DFT results

Task: estimate the r2SCAN meta-GGA result for Fe1 Ga1 Ru2 (#123).
Answer: energy of formation -0.18 eV per atom

Q: What does r2SCAN meta-GGA give for Co2 O10 V3 (#2)?
A: The energy of formation is -2.04 eV per atom.